We ran harmonic transition-state theory on rev-vdW-DF2 on the elementary step *Al(CH3)3 + *MoO2Cl2 → *Al(CH3)3Cl + *MoO2Cl on the Mo(110) surface (remark: this method missed its lab check on barriers; a pose with a barely broken bond is lower; only an estimate, as no saddle converged) and found that its base-10 logarithm of the per-site reverse rate constant in s⁻¹ at 300 °C and unit coverages is 10.3.

We ran RPBE//r2SCAN+rVV10 on the reaction 1/2 H2(g) → H(surface) on H-covered Ru(0001) at a coverage of 4.0 H atoms/nm², starting from the clean surface (0.76 nm² cell) (remark: r2SCAN+rVV10 missed its lab check) and found that its integral reaction energy at this coverage, averaged from zero coverage is -0.46 eV and its average reaction energy from 1.3 per nm² to this coverage is -0.48 eV.

When the reaction O-H* + Hf(MeCp)2Me2 → O-Hf(MeCp)2Me* + CH4 (Hf(MeCp)2Me2 = dimethylbis(methylcyclopentadienyl)hafnium) at a full inhibitor layer of acetic acid (bound by AcOH + OH* → C2H3O2* + H2O; 6.7 per nm²), less one molecule per cell, on a-HfO2 with an OH site density of 6.7 sites/nm² (1.19 nm² cell, gas at 10 Pa) is calculated with transition-state theory on HSE06-D3(BJ)//r2SCAN+rVV10 (remark: not checked against measurements; a surface atom is drawn up, over an unknown barrier; an unconfirmed saddle; one patch of a glass that a learned potential made; with estimated vibrations), the activation energy of the reaction from the adsorbed state, from the local Arrhenius slope at 250 °C is 1.52 eV, the log10(k/s⁻¹) from the adsorbed state at 250 °C is -2.3, the log10 of the rate constant of the reverse reaction in s⁻¹ at 250 °C is -11.9 and the log10 of the reaction probability per surface collision at 250 °C is -13.7.

We ran LAK on r2SCAN geometries on an O atom (bonded to 2 In, 1 Ga and 1 Zn; 2.84 Å from the defect) at an O vacancy holding two H (charge +2; as one H on metal and a hydroxyl; the missing O was bonded to 1 In, 1 Ga and 1 Zn; nearest metals Zn at 1.9 Å, In at 2.1 Å, Ga at 2.7 Å, Zn at 3.4 Å and Zn at 3.4 Å) in low-density amorphous InGaZnO4 (5.53 g/cm³) (remark: such values missed their lab check; a learned potential made the glass; the sign means little, as η is near 1) and found that its ¹⁷O NMR quadrupolar coupling parameter C_Q is 2.56 MHz.

We ran HSE06 on r2SCAN geometries on a Ga atom (bonded to 4 O; 3.82 Å from the defect) at an O vacancy (charge 0; the missing O was bonded to 2 In and 1 Ga; nearest metals Ga at 1.6 Å, In at 2.2 Å, In at 2.6 Å, Ga at 3.0 Å and In at 3.6 Å) in indium gallium oxide (amorphous, 3 In per 1 Ga) (remark: such values missed their lab check; a learned potential made the glass; the sign means little, as η is near 1) and found that its nuclear quadrupole coupling constant C_Q of ⁷¹Ga is -11.3 MHz.

We ran ωB97X-D3(BJ) on gaseous Mo(NtBu)Me2⁻ (doublet, anion of: (tert-butylimido)dimethylmolybdenum) (remark: a ground state's spin is unsure) and found that its Mo–N distance is 1.725 angstrom, its centre-to-ligand Mo–C distance is 2.169 angstrom, its bond angle ∠(C–Mo–C) is 122 degrees, its smallest angle between Mo–C and Mo–N bonds at the same Mo atom is 118 degrees and its maximum C-Mo-N angle is 121 degrees.

When gaseous SnH2⁻ (doublet, anion of: tin dihydride) is calculated with ωB97X-D3(BJ), the harmonic vibrational frequency of mode 1 of 3 (ascending order) is 774 cm^-1, the harmonic vibrational frequency of mode 2 of 3 (ascending order) is 1588 cm^-1 and the harmonic vibrational frequency of mode 3 of 3 (ascending order) is 1595 cm^-1.

When W (bcc) sigma-5 (310)[001] symmetric tilt boundary containing F (most stable site, one solute atom per 0.79 nm²) is calculated with DFT-r2SCAN, the nearest W neighbor distance of the F solute is 2.11 angstrom, the net Bader charge of the F solute is -0.83 e and the Voronoi volume of the F solute is 12.8 Å³.

We ran DD-PBE0 on V_O defect in amorphous In2O3 (180-atom sample no. 2, Fermi level at the conduction band minimum, against ½O2) (remark: a learned potential made the glass; not checked against measurements; corrected for the glass's own relaxation) and found that its formation plus migration energy for long-range diffusion, from the lowest-energy site, charge state +2 is 2.58 eV.

We ran HSE06-D3(BJ)//r2SCAN+rVV10 on the etch step *Ga + *OH + HF(g) + H2O(g) → *Ga-F + H2O(g) + H2O(g) (HF turning OH into H2O, with H2O as the proton's relay) on GaAs(110), with one OH on each top Ga and one H on each top As (1.35 nm² cell) (remark: not checked against measurements; a better way to the gas may need less; the surface is metastable, as it has a lower form) and found that its overall activation barrier including product desorption (maximum energy increase from any state to a subsequent one) is 1.44 eV.

We ran DFT-PBEsol on the band of the symmetric C-H stretch of CH3 bonded to In (2 modes per cell) at the reacting site after the step O-H* + InMe3 → O-InMe2* + CH4 on α-cristobalite SiO2(101) with 4.9 single silanols per nm² (1.6 nm² cell) (remark: not checked against measurements; the product may have lower forms; rough, from few k-points) and found that its per-cell infrared absorption intensity summed over x and y in the surface plane is 7.9 km/mol.

When the gas-phase reaction Si(NMe2)3(NEtMe) → Si(NMe2)3 + NEtMe is calculated with a collision-limit estimate on ωB97M-V//PBE0-D3(BJ) (remark: not checked against measurements), the upper-limit estimate of log10(k∞ / s⁻¹) at T = 200 °C is -25.0, the upper-limit estimate of log10(k∞ / s⁻¹) at T = 300 °C is -16.9 and the upper-limit estimate of log10(k∞ / s⁻¹) at T = 400 °C is -11.3.

We ran r2SCAN-D4//ωB97X-D3(BJ) on the gas-phase dissociation PdCl2(PMe3) → PdCl2 + PMe3 (remark: not checked against measurements) and found that its bond dissociation energy D_0 is 3.12 eV.

We ran harmonic transition-state theory on rev-vdW-DF2 on the reaction Ni(iPr-amd)2* → Ni(CH3CH(CH2)NC(CH3)NCH(CH3)CH3)(iPr-amd)* + H* on Al/Ni-terminated NiAl(110) (iPr-amd: N,N'-diisopropylacetamidinate) (remark: this method missed its lab check on barriers) and found that its log10 of the forward rate constant in s⁻¹ at 200 °C is 3.9, its log10 of the forward rate constant in s⁻¹ at 300 °C is 5.5, its log10 of the forward rate constant in s⁻¹ at 400 °C is 6.6, its base-10 logarithm of the per-site reverse rate constant in s⁻¹ at 300 °C and unit coverages is -2.3 and its common logarithm of the reaction probability per molecule striking the surface from the gas at 300 °C is 0.0.

When the reaction SiH3CH3(g) → SiH2CH3* + H* (dissociative adsorption) at the two atoms of one dimer (bare Si and bare Si) on otherwise Br-saturated Si(001)(2×1) (2.36 nm² cell) is calculated with transition-state theory on HSE06-D3(BJ)//r2SCAN+rVV10 with a ωB97M-V cluster correction (remark: r2SCAN+rVV10 missed its lab check on barriers), the log10 k_ads→TS (k in s⁻¹) at 800 °C is 10.8 and the log10 k_ads→TS (k in s⁻¹) at 1000 °C is 11.1.

When the breakup of surface-bound CCHCHCHC into adsorbed CHCHCHC and a C adatom on the aluminum-terminated (110) face of gamma-phase TiAl is calculated with harmonic transition-state theory on RPBE//rev-vdW-DF2, the log10 of the forward rate constant in s⁻¹ at 200 °C is -4.4, the log10 of the forward rate constant in s⁻¹ at 300 °C is -1.5, the log10 of the forward rate constant in s⁻¹ at 400 °C is 0.6 and the base-10 logarithm of the per-site reverse rate constant in s⁻¹ at 300 °C and unit coverages is 1.7.

When wurtzite Al0.67Sc0.33N with Y on 8.33% of the cation sites ((0001) film at -1% biaxial strain, one quasi-random Al28Sc16Y4N48 cell, single domain) is calculated with DFT-r2SCAN (remark: the same calculation in r2SCAN+rVV10 missed its lab check), the piezoelectric charge constant d33,f of a clamped film, perpendicular to the film plane is 10.09 pm/V.

When Ir (Fm-3m) (under a constant hydrostatic pressure of 4 GPa, in tension along [100], other stresses relaxed, stress and strain counted from the hydrostatic state) is calculated with DFT-r2SCAN (remark: past the first instability in r2SCAN), the transverse strain along [010] at 12.5% tensile strain is -2.8 %, the transverse strain along [010] at 15% tensile strain is -3.4 %, the transverse strain along [010] at 17.5% tensile strain is -3.9 %, the transverse strain along [010] at 20% tensile strain is -4.3 %, the transverse strain along [010] at 22.5% tensile strain is -4.8 % and the transverse strain along [010] at 25% tensile strain is -5.2 %.

We ran DFT-r2SCAN on a Zn atom (bonded to 4 O; 2.79 Å from the defect) at interstitial H (charge +1; as a hydroxyl; nearest metals Zn at 2.3 Å, Zn at 2.4 Å, Zn at 2.5 Å, Zn at 2.6 Å and Zn at 2.7 Å) in amorphous In-Zn oxide (In:Zn = 1:3) (remark: such values missed their lab check; a learned potential made the glass) and found that its ⁶⁷Zn quadrupolar coupling constant C_Q is 14.7 MHz and its electric field gradient asymmetry parameter is 0.31.

When a silicon dangling bond back-bonded to three silicon atoms near the interface of Al2O3 with Si(001) (0.9 Å into the Si from interface 1, the upper (001) face of Si against Al2O3, total charge 0, reaction: Si• + HF → Si-F + H) is calculated with RPBE (remark: one path at one site in one model; the start was held apart, and is no minimum; the released atom ends up bonded, not free; more than one step, with one saddle converged; the path dips below its start; not checked against measurements), the Ea,fwd is 0.50 eV.

We ran TASK on interstitial H near the interface of HfO2 on Si(001) (3.7 Å into the Si from interface 1, the upper (001) face of Si against HfO2, bonded to 2 Si at charge +1, bonded to 1 Si at charge -1) (remark: one site in one model; a metastable level in HSE06; its depth differs with its charge; the same calculation in HSE06 missed its lab check) and found that its Et − Ev (0/-1), Si is 0.72 eV.

When WP2 (C2/m) (r2SCAN structure, axes b < c < a) is calculated with HSE06 + Boltzmann transport with a constant mean free path (remark: not checked against measurements), the transverse orbital magnetoresistance Δρ/ρ at Bλ = 100 T nm (averaged over three axes) is 1.3 %, the transverse orbital magnetoresistance Δρ/ρ at Bλ = 1000 T nm (averaged over three axes) is 51 %, the longitudinal orbital magnetoresistance Δρ/ρ at Bℓ = 100 T nm, averaged over three axes is 0.42 % and the longitudinal orbital magnetoresistance Δρ/ρ at Bℓ = 1000 T nm, averaged over three axes is 11 %.

We ran ωB97M-V/C-PCM//B3LYP-D4 on the Si-N cleavage reaction in silicon nitride wet etching by aqueous HF2⁻ (model cluster Si(NH2)(OH)2-NHSiH3) (3 further explicit waters, etchant at 1 mol/L, associative path) (remark: this method missed its lab check; the change with temperature is unreliable; probably overstates the barrier, as another protonated group would leave first; ωB97M-V's Si-N barriers are far below those from measured etch rates) and found that its log10 of the pseudo-first-order Eyring rate constant per bond in s⁻¹ at 80 °C and 1 mol/L etchant is 3.9.

We ran RPBE on r2SCAN geometries on the intrinsic stacking fault on (111) in a random fcc Al0.917Si0.083 alloy (without segregation) (remark: the same calculation in r2SCAN missed its lab check) and found that its stacking fault energy (SFE) is 94.2 mJ/m².

When solid GeH4 (molecular crystal, space group P212121, 4 formula units per primitive cell) is calculated with rev-vdW-DF2 (remark: this method missed its lab check on differences between like compounds), the zero-point contribution to ΔH_sub is -2.6 kJ/mol.

When the water-induced splitting of the Si–N linkage of Si(NH2)F2-NH2 (a molecular model of silicon nitride) in aqueous media (3 further explicit waters, in pure water, associative path) is calculated with ωB97M-V/C-PCM//B3LYP-D4 (remark: this method missed its lab check; the change with temperature is unreliable; ωB97M-V's Si-N barriers are far below those from measured etch rates), the log10 of the Eyring rate constant per bond (s⁻¹) in pure water at 80 °C is 4.3 and the log10 of the Eyring rate constant per bond (s⁻¹) in pure water at 160 °C is 4.2.

When wurtzite-type Zn0.67Mg0.33O containing Sn at 4.17% of cation sites and charge-balancing cation vacancies at 4.17% of cation sites (stress-free, one quasi-random Zn28Mg16Sn2O48 cell, single domain) is calculated with DFT-r2SCAN (remark: not checked against measurements), the elastic modulus C11 is 184 GPa, the elastic modulus C12 is 109 GPa, the elastic modulus C13 is 90 GPa, the elastic modulus C33 is 100 GPa and the elastic modulus C44 is 45 GPa.

When O vacancy in the vicinity of the a-InGa3Zn2O8/a-HfO2 interface (4.1 Å into the amorphous InGa3Zn2O8 from interface 1, at a site bonded to 1 Ga + 2 In) is calculated with DFT-HSE06 (remark: one site in one model; one charge is only metastable; the glass itself may hold the carrier; a nearby site is lower; a lower structure may be missing; this method missed its lab check; includes rebonding), the vertical charge transition level above the VBM of amorphous InGa3Zn2O8 (charge +1 → +2) is 1.98 eV, the ionic relaxation energy in charge state +2 after a vertical transition from charge state +1 is 1.21 eV and the ΔQ (+2/+1) is 5.3 amu^½ Å.

When the gas-phase DEA pathway of MgF(OH) with MgF⁻ as the ionic fragment and OH as the neutral fragment is calculated with PBE0-D3(BJ)//ωB97X-D3(BJ) (remark: not checked against measurements), the Eth (thermochemical, 0 K) is 3.06 eV.

We ran r2SCAN+rVV10 on AlMe2Cl adsorbed on hydroxylated wurtzite ZnO(10-10), with 3.0 terminal OH, 3.0 bridging OH and 3.0 H2O per nm² (coverage 0.75 per nm², intact) (remark: not checked against measurements; a bond of the surface opens) and found that its adsorption energy referenced to ½ [Me2AlCl]2 is -1.36 eV.

We ran r2SCAN+rVV10 on MoO2Br2 adsorbed on hydroxylated monoclinic ZrO2 (-111) surface with a bridging OH density of 4.5 nm⁻² (1.33 nm² cell) (remark: includes a rearrangement of the surface; the adsorbed molecule has a nearly broken bond) and found that its d(Mo_ads–O_surf), shortest is 1.99 angstrom, its d(Br_ads–Zr_surf), shortest is 2.91 angstrom, its d(O_ads–Zr_surf), shortest is 2.49 angstrom, its maximum relative elongation of the molecule's Mo–Br bonds on adsorption is 27 % and its net charge of the adsorbed molecule by Bader charge analysis is -0.33 e.

When Hf2Au (I4/mmm) (r2SCAN structure) is calculated with DFT-r2SCAN, the (ρ₀λ)_a, constant mean free path is 19.3 ×10⁻¹⁶ Ω m², the ρ₀λ product along c (constant mean free path approximation) is 31.4 ×10⁻¹⁶ Ω m² and the ρλ (constant λ, from direction-averaged σ) is 22.1 ×10⁻¹⁶ Ω m².